When the point defect Cl_O in MgO (Fm-3m, #225) (charge +1) is calculated with HSE06, the Cl–Mg interatomic distance (6 closest Mg neighbours) is 2.29 Å and the radial force constant kr between Cl and each of its 6 nearest Mg neighbours is 6.0 eV/Å².